Computed values

Calculations on the Ir_6 cluster on α-cristobalite SiO₂(101) (4.9 NH₂/nm²) (lowest-energy isomer identified, without surface reaction) with HSE06+D3(BJ)//r2SCAN+rVV10 (remark: the same calculation in r2SCAN+rVV10 missed its lab check; may include a change of the surface itself; the surface is metastable, as it has a lower form) yield a per-atom dissociation energy of the supported cluster into isolated adatoms of 1.13 eV and a binding energy per atom relative to free atoms (positive = bound) of 4.02 eV.

Calculations on CH2C(CH)NC(CH3)NC(CH2)CH2 adsorbed on Ni-terminated δ-Ni2Si(100) (axes b < a < c) with rev-vdW-DF2 yield a net adsorbate charge (Bader partitioning of the electron density) of -1.33 e, a ΔΦ_ads at an area of 1.57 nm² per adsorbate of -0.79 eV and a wavenumber of the stiffest harmonic adsorbate mode of 3128 cm⁻¹.

Calculations on hexagonal YPdPb (P6̄2m) (r2SCAN-relaxed structure) with LAK yield a ballistic conductance per unit area across the (0001) plane of 0.441 ×10¹⁵ S/m², a ballistic conductance per unit area across the (101̄0) plane of 0.160 ×10¹⁵ S/m², a ballistic conductance per unit area across the (112̄0) plane of 0.157 ×10¹⁵ S/m² and a ballistic conductance per unit area across the (101̄1) plane of 0.395 ×10¹⁵ S/m².

With PBEsol, we obtain for tetragonal Ca₅Si₃ (I4/mcm) (r2SCAN-relaxed structure) (remark: the structure isn't fully relaxed) a ballistic conductance per unit area across the (001) plane of 0.0740 ×10¹⁵ S/m², a ballistic conductance per unit area across the (100) plane of 0.0780 ×10¹⁵ S/m², a ballistic conductance per unit area across the (110) plane of 0.0812 ×10¹⁵ S/m², a ballistic conductance per unit area across the (101) plane of 0.0793 ×10¹⁵ S/m² and a ballistic conductance per unit area across the (111) plane of 0.0809 ×10¹⁵ S/m².

Calculations on MoOCl₄* → MoOCl₃* + Cl* on Mo-precovered, Si-terminated tetragonal MoSi₂(112) (19.4 Mo/nm²) (1.24 nm² surface supercell) with optB88-vdW//rev-vdW-DF2 (remark: the same calculation in rev-vdW-DF2 missed its lab check on clean surfaces' barriers; the saddle has no imaginary mode on a rigid slab; an earlier saddle may be higher; the clean surface's value is doubtful; the top lies below the separated reactants or products) yield an ETS(covered) − ETS(clean), both relative to the gas phase of -4.97 eV.

Calculations on a shorted capacitor of tetragonal (P4mm) KNbO3 (001) between Rh-ended RhAl(001) electrodes (17 cation planes thick, ending in KO, CsCl-type RhAl strained to fit the film, abrupt single-domain model) with r2SCAN+rVV10 (remark: not checked against measurements; the electrode is strained by up to 5.6%) yield an out-of-plane strain at the film center relative to bulk with the same in-plane lattice parameters of -1.0 %.

With harmonic transition-state theory on rev-vdW-DF2, we obtain for the reaction ZrCp2* → Zr(cyclo[CCHCHCHCH])(Cp)* + H* on Si-terminated ZrSi2(021) (axes c < a < b) (remark: this method missed its lab check on barriers) a log10(kf/s⁻¹) at 200 °C of 9.4, a log10(kf/s⁻¹) at 300 °C of 10.1, a log10(kf/s⁻¹) at 400 °C of 10.5 and a common logarithm of the rate constant of the back reaction in s⁻¹ per site, at 300 °C and unit coverages of -1.0.

With optB88-vdW//rev-vdW-DF2, we obtain for the reaction (Cp)* → CHCHCHCHCH* on Ru(0001) (remark: the same calculation in rev-vdW-DF2 missed its lab check) a reaction barrier measured from the adsorbed reactant of 0.95 eV.

With r²SCAN, we obtain for hydrogen in an interstitial position adjacent to hydrogen in an interstitial position in Si (charge 0, nearly D2d symmetry, local vibrational mode: the highest of 4, mainly a stretch of H-H) a Δω_harm (H → D at both defect H atoms) of -1108.1 cm⁻¹ and a H/D wavenumber ratio in the harmonic approximation on deuteration of both of the defect's hydrogen atoms of 1.414.

With B2GP-PLYP-D3(BJ)//ωB97X-D3(BJ), we obtain for gaseous InI2 (name: indium diiodide) (remark: not checked against measurements; probably a little low, as the bonds to iodine come out too short) a vertical first electron affinity of 2.58 eV and a vertical photodetachment energy of the anion of 3.44 eV.

Calculations on the homogeneous gas reaction WOF₄ + SiCl₂ → WO(SiCl₂F)F₃ (bond insertion) with transition-state theory with Eckart tunneling on ωB97M-V//ωB97X-D3(BJ) (remark: this method missed its lab check on rates; overstated, as the saddle lies below the reactants; may be far slower at low pressure) yield a log10(k∞/cm³ molecule⁻¹ s⁻¹) at 100 °C of -13.7, a log10(k∞/cm³ molecule⁻¹ s⁻¹) at 200 °C of -13.9, a log10(k∞/cm³ molecule⁻¹ s⁻¹) at 300 °C of -14.0 and a log10(k∞/cm³ molecule⁻¹ s⁻¹) at 400 °C of -14.1.

With transition-state theory on HSE06-D3(BJ)//r2SCAN+rVV10, we obtain for the reaction O-H* + Hf(NMe2)4 → O-Hf(NMe2)3* + HNMe2 (Hf(NMe2)4 = tetrakis(dimethylamido)hafnium) at a full inhibitor layer of butanethiol (bound by BuSH + OH* → C4H9S* + H2O; 3.0 per nm²) on hydroxylated monoclinic ZrO2(-111), with 4.5 bridging OH per nm² (1.33 nm² cell, gas at 10 Pa) (remark: not checked against measurements; with estimated vibrations) a log10(r_net / s⁻¹) per site at 150 °C, competing reactions neglected of -11.8, a log10(r_net / s⁻¹) per site at 250 °C, competing reactions neglected of -11.1 and a log10(r_net / s⁻¹) per site at 350 °C, competing reactions neglected of -10.6.

Calculations on the gas-phase dissociative electron attachment e⁻ + MoCl4(OMe) → MoCl4 + OCH3⁻ with B2GP-PLYP-D3(BJ)//ωB97X-D3(BJ) (remark: not checked against measurements) yield a thermochemical threshold at 0 K of 0.98 eV.

With r2SCAN+rVV10//rev-vdW-DF2, we obtain for RhCp(CO)2 adsorbed on Al/Rh-terminated RhAl(110) (remark: the same calculation in rev-vdW-DF2 missed its lab check on binding energies) a ΔG_ads (harmonic approximation, 200 °C, 10 Pa) of -1.54 eV, a ΔG_ads (harmonic approximation, 300 °C, 10 Pa) of -1.24 eV and a ΔG_ads (harmonic approximation, 400 °C, 10 Pa) of -0.95 eV.

With PBE0-D3(BJ)//ωB97X-D3(BJ), we obtain for the gas-phase dissociative electron attachment e⁻ + WO2(OH)(OtBu) → WO2(OtBu)⁻ + OH (remark: not checked against measurements) a thermochemical threshold at 0 K of 3.13 eV.

Calculations on the reaction Ni(CH2CHCH2)(Cp)* → Ni(CH2CHCH)(Cp)* + H* on Al/Ni-terminated NiAl(110) with rev-vdW-DF2 (remark: this method missed its lab check) yield a reaction barrier measured from the adsorbed reactant of 0.97 eV and an apparent activation barrier, referenced to the gas-phase reactant of 0.36 eV.

With r²SCAN, we obtain for Cl substituting for Si at the Σ11 (113)[1-10] symmetric tilt grain boundary in fluorite NiSi2 (one solute atom per 0.72 nm²) (remark: not checked against measurements) a Rice-Wang change in cleavage work per impurity atom (negative when embrittling), impurity at its minimum-energy site on either cleaved surface of -2.02 eV, a change in work of separation per unit area (solute at its most stable site on either fracture surface) of -0.45 J/m2 and an E_seg^FS (substitutional in bulk NiSi₂ → lowest-energy site on either fracture surface, negative = bound) of -3.94 eV.

Calculations on Ni(100) (FM state) with Al on one Ni site 1.7 Å deep with BEEF-vdW on rescaled rev-vdW-DF2 geometries (remark: the same calculation in rev-vdW-DF2 missed its lab check on pure metals) yield an energy to replace one nickel atom with aluminum, using solid aluminum and ferromagnetic solid nickel as reservoirs of -1.55 eV and a segregation energy relative to the equivalent site 5.2 Å below the surface (negative if this site is favored) of 0.01 eV.

Calculations on one CO2 molecule in amorphous SiO₂ containing one OH for every six silicon atoms (simulated as Si₃₆O₇₅H₆) (solute at rest in its lowest-energy site in one amorphous cell, centred 2.85 Å from the nearest atom of the solute-free host, minimum solute–host separation r(O–H) = 1.96 Å) with r2SCAN+rVV10 (remark: the glass is a bond-switching model) yield a 7th highest harmonic frequency of the guest (host atoms fixed) of 100 cm⁻¹, a 8th highest harmonic frequency of the guest (host atoms fixed) of 100 cm⁻¹ and a 9th highest harmonic frequency of the guest (host atoms fixed) of 70 cm⁻¹.

Calculations on a free-standing (001) slab of polar orthorhombic (Pca21) Hf₀.₅Zr₀.₅O₂ with 6 cation layers (polar axis: c, cation order: alternating Hf/Zr planes, H₂O uptake per face: 2 per 26 Å² cell, face labels: by as-cut polarization) with r2SCAN+rVV10 (remark: not checked against measurements; the film left that phase as it relaxed, and what it became depends on the search; sensitive to the arrangement of H) yield a vacuum level difference between the polar faces (positive minus negative) of 0.00 eV.

Calculations on the gas-phase reaction [Sc(OH)3]2 → 2 Sc(OH)3 with CCSD(T)//PBE0-D3(BJ) (remark: not checked against measurements) yield a dissociation enthalpy (T = 298 K) of 288.9 kJ/mol.

Calculations on one Cr atom on a substrate-free 1T-PtS₂ single layer with an isolated S vacancy in the upper atomic plane of S with HSE06+rVV10 on r2SCAN+rVV10 geometries (remark: not checked against measurements; from below, a trap on the path costs more to leave; assumes that the spin changes freely) yield a through-layer migration barrier for an atom landing on the upper face, relative to its landing site of 2.49 eV and an Ea for penetration of the sheet from below, from the landing site of 2.25 eV.

With DD-PBE0, we obtain for interstitial F in amorphous In-Ga-Zn oxide (In:Ga:Zn = 1:2:1) (at a site where it rests at charge -1 as a fluoride ion, with F bonded to Ga at 1.94 Å, Ga at 2.03 Å, Fermi level at the conduction band minimum, against ½F2) (remark: a learned potential made the glass; not checked against measurements; one site in one model) a defect formation energy E^f[X^q] for q = -1 of -4.17 eV.

Calculations on polar Pca2₁ Hf₀.₅Zr₀.₅O₂ containing Ga on 6.25% of cation sites together with compensating O-site vacancies on 1.56% of O sites ((111) film, +1% biaxial strain, one Hf₁₅Zr₁₅Ga₂O₆₃ SQS) with r2SCAN+rVV10 yield a mean Born charge of gallium of 3.49 e, a mean Born charge of hafnium of 5.21 e, a mean Born charge of zirconium of 5.29 e and a mean Born charge of oxygen of -2.61 e.

With PBEsol, we obtain for hexagonal MoP (P6̄m2) (r2SCAN-relaxed structure) a (ρ₀λ)_a, constant mean free path of 12.6 ×10⁻¹⁶ Ω m², a ρ₀λ product along c (constant mean free path approximation) of 8.99 ×10⁻¹⁶ Ω m² and a product of bulk resistivity and electron mean free path ρ0λ (constant λ, conductivity averaged over directions) of 11.1 ×10⁻¹⁶ Ω m².

With spin-polarized r2SCAN+rVV10 on geometries relaxed without spin, we obtain for a shorted capacitor of polar (Pca21) Hf0.5Zr0.5O2 (111) between V(111) electrodes (6 cation planes thick, ordered alloy, bcc V strained to fit the film, abrupt single-domain model, polarization counted from cubic fluorite) (remark: the same calculation in HSE06 missed its lab check; an electrode reconstructed) a Schottky barrier for electrons ΦBn (P away from the contact) of 0.92 eV, an electron barrier height for polarization directed toward the interface of 1.12 eV, a Schottky barrier for holes ΦBp (P away from the contact) of 3.66 eV and a φBp at the interface where P points from the film into the electrode of 3.45 eV.

With r2SCAN ΔSCF, we obtain for the metal atom (of those within 4 Å) whose 1s level changes most at an O vacancy (charge +2) in amorphous In-Zn oxide (In:Zn = 1:2) (remark: not checked against measurements; a learned potential made the glass; some sites aren't minima in HSE06; some sites include a lasting rearrangement of the glass) a dispersion (1 s.d.) of indium 3d core-level shifts among the 4 such sites occupied by indium of 0.19 eV.

Calculations on interstitial O₂ in amorphous In-Zn-O (In:Zn = 1:5) (site: beside a void, form at q = 0: triplet O₂, metal bonds: none on the first O, Zn at 2.27 Å on the second O) with HSE06 (relaxed in HSE06) (remark: a learned potential made the glass; not checked against measurements, and a related check on crystals missed; one site in one model) yield an Ec − ε(-2/0) of 0.93 eV, an Ec − ε(-1/0) of 0.88 eV and an Ec − ε(-2/-1) of 0.98 eV.

Calculations on a substitutional ruthenium impurity at the tantalum site in LiNbO3-type LiTaO₃ with r2SCAN with HSE06 band edges (remark: less sure for a partly filled d or f shell; the host's gap is unsure) yield an ε(-1/0) − Ev of 3.10 eV, an Ec − ε(-1/0) of 2.34 eV, an ε(-2/-1) − Ev of 3.63 eV, an Ec − ε(-2/-1) of 1.81 eV, an ε(-3/-2) − Ev of 4.23 eV and an Ec − ε(-3/-2) of 1.21 eV.

Calculations on an In atom (bonded to 5 O; 3.78 Å from the defect) at an O vacancy holding one H (charge +1; as H on metal; the missing O was bonded to 1 In, 1 Ga and 1 Zn; nearest metals Ga at 1.8 Å, In at 2.3 Å, Zn at 2.6 Å, Ga at 3.3 Å and Zn at 3.5 Å) in a-In–Ga–Zn–O with cation ratio In:Ga:Zn = 2:1:1 with HSE06 on r2SCAN geometries (remark: such values missed their lab check, which had only other elements; a learned potential made the glass) yield a nuclear quadrupole interaction constant C_Q(¹¹⁵In) of 195 MHz.

With LC-ωPBE-D3(BJ)/SMD//B3LYP-D4, we obtain for the aqueous cleavage of the Si-F bond of Si(SiH3)3-F (a cluster model of silicon after a halogen's etch) by water (helped by F⁻) (1 M etchant, 3 more waters treated explicitly, direct channel with no intermediate adduct, distinct from the lowest-lying path found) (remark: this method missed its lab check) a Gibbs energy of activation at 25 °C taken as the largest increase from the reactants or any preceding minimum of 53.2 kJ/mol.

With DD-PBE0 on HSE06 geometries, we obtain for P on N's site in wurtzite AlN (P63mc) (charge +1, spin 1/2, about C3v symmetry, nucleus: Al with 4 N at 1.86 to 1.92 Å, 4.79 Å from the atom with the most spin, mean of 3 alike) an atomic spin population (Voronoi partitioning) of 0.005 electrons.